Calculations on CaO (space group Cmcm) with r2SCAN with spin–orbit coupling yield a valence-band spin-splitting energy of 0.00 meV, a k-linear spin-splitting coefficient of the valence band of 0.00 eV Å, a SOC-induced conduction-band spin splitting of 0.00 meV and a spin-splitting coefficient αCB of 0.00 eV Å.

Calculations on C7H12AgN5S3 (space group P-1, no. 2) with r2SCAN with spin–orbit coupling yield a valence-band spin-splitting energy of 0.00 meV, a k-linear spin-splitting coefficient of the valence band of 0.00 eV Å, a SOC-induced conduction-band spin splitting of 0.00 meV and a spin-splitting coefficient αCB of 0.00 eV Å.

With r2SCAN with spin–orbit coupling, we obtain for Zn2Sn3O8 (space group C2/m) a valence-band spin-splitting energy of 0.00 meV, a k-linear spin-splitting coefficient of the valence band of 0.00 eV Å, a SOC-induced conduction-band spin splitting of 0.00 meV and a spin-splitting coefficient αCB of 0.00 eV Å.

Calculations on LuAgP2S6 (space group P-31c) with r2SCAN with spin–orbit coupling yield a valence-band spin-splitting energy of 0.00 meV, a k-linear spin-splitting coefficient of the valence band of 0.00 eV Å, a SOC-induced conduction-band spin splitting of 0.00 meV and a spin-splitting coefficient αCB of 0.00 eV Å.

With r2SCAN with spin–orbit coupling, we obtain for C4H6Ag2F6O7S2 (space group P-1) a valence-band spin-splitting energy of 0.00 meV, a k-linear spin-splitting coefficient of the valence band of 0.00 eV Å, a SOC-induced conduction-band spin splitting of 0.00 meV and a spin-splitting coefficient αCB of 0.00 eV Å.

Calculations on TiTeSe4 (space group P2/m, no. 10) with r2SCAN with spin–orbit coupling yield a valence-band spin-splitting energy of 0.00 meV, a k-linear spin-splitting coefficient of the valence band of 0.00 eV Å, a SOC-induced conduction-band spin splitting of 0.00 meV and a spin-splitting coefficient αCB of 0.00 eV Å.

With r2SCAN with spin–orbit coupling, we obtain for Ba2SnS4 (space group P21/c, no. 14) a valence-band spin-splitting energy of 0.00 meV, a k-linear spin-splitting coefficient of the valence band of 0.00 eV Å, a SOC-induced conduction-band spin splitting of 0.00 meV and a spin-splitting coefficient αCB of 0.00 eV Å.

With r2SCAN with spin–orbit coupling, we obtain for P2Se (space group P21/m, no. 11) a valence-band spin-splitting energy of 0.00 meV, a k-linear spin-splitting coefficient of the valence band of 0.00 eV Å, a SOC-induced conduction-band spin splitting of 0.00 meV and a spin-splitting coefficient αCB of 0.00 eV Å.

Calculations on Tl2WO4 (space group P-3m1) with r2SCAN with spin–orbit coupling yield a valence-band spin-splitting energy of 0.00 meV, a k-linear spin-splitting coefficient of the valence band of 0.00 eV Å, a SOC-induced conduction-band spin splitting of 0.00 meV and a spin-splitting coefficient αCB of 0.00 eV Å.

With r2SCAN with spin–orbit coupling, we obtain for HgICl2 (space group P-1, no. 2) a valence-band spin-splitting energy of 0.00 meV, a k-linear spin-splitting coefficient of the valence band of 0.00 eV Å, a SOC-induced conduction-band spin splitting of 0.00 meV and a spin-splitting coefficient αCB of 0.00 eV Å.

With r2SCAN with spin–orbit coupling, we obtain for Sr3PoSe2 (space group P-3m1, no. 164) a valence-band spin-splitting energy of 0.00 meV, a k-linear spin-splitting coefficient of the valence band of 0.00 eV Å, a SOC-induced conduction-band spin splitting of 0.00 meV and a spin-splitting coefficient αCB of 0.00 eV Å.

With r2SCAN with spin–orbit coupling, we obtain for Rb3Tl3CaBr8 (space group R-3m, no. 166) a valence-band spin-splitting energy of 0.00 meV, a k-linear spin-splitting coefficient of the valence band of 0.00 eV Å, a SOC-induced conduction-band spin splitting of 0.00 meV and a spin-splitting coefficient αCB of 0.00 eV Å.